First-principles data

At the r2SCAN+rVV10 level, (cyclopentadienyl)tris(dimethylamido)hafnium adsorbed on a full inhibitor layer of pyridine (bound by pyridine → C5H4N* + ½ H2; 4.7 per nm²), less one molecule per cell, on bare W(110) surface (1.48 nm² cell) shows a shortest H···H distance between the molecule and an inhibitor of 2.23 Å, a Hf height of the precursor above the pristine layer's top heavy atom of 2.9 Å and a Bader charge of the adsorbate of -0.01 e.